Compound  Space group  System  Functional  Computed maximum gap around the Fermi energy [eV]  Computed electronic gap between occupied and empty levels [eV]  observed
2H-AgAlO₂  -  -  DFT-PBEsol  1.580  1.580  AgAlO2 (orthorhombic β, Pna21): band gap 2.95 eV
WMoS₂Te₂  P3m1, No. 156  substitutional bromine impurity at the sulfur site (next to 3 Mo), on 1 of 8 sublattice sites  r2SCAN+rVV10  0.274  0.000  -